With r2SCAN with HSE06 band edges, we obtain for the Zr_La defect in LaV2O9I (Pbcm, #57) a number of unpaired electrons per defect of charge +1 of 0.00 and a number of unpaired electrons per defect of charge 0 of 1.
With hybrid DFT (HSE06), we obtain for the (010) facet of ZnHg2Te3 (Cc, #9) (Te-terminated, with HgZnTe beneath, from the bulk band edges) an E_vac − E_CBM of 4.65 eV.